DFT results

Compound & Symmetry & Functional & Lowest E$_f$ (antisite pair) [eV] \\
\hline
cubic Co$_4$TaZr & F-43m & DFT (r2SCAN) & -0.48 \\
cubic Ga$_2$Ni$_6$Nd$_3$ & Im-3m & DFT (r2SCAN) & 1.00 \\
orthorhombic Ti$_5$Ge$_4$ & Pnma & DFT (r2SCAN) & 4.37 \\
tetragonal LiRbS & P4/nmm & r2SCAN+rVV10 & 2.57 \\
FeNi4 & I4/m & DFT (r2SCAN) & -0.04 \\
Mn4Co8Ga3As & R-3m & DFT (r2SCAN) & -0.41 \\
orthorhombic Al$_2$Mn$_3$B$_2$ & Cmmm & DFT (r2SCAN) & 1.27 \\
Sm2ZrS5 & Pnma & r2SCAN+rVV10 & 1.43 \\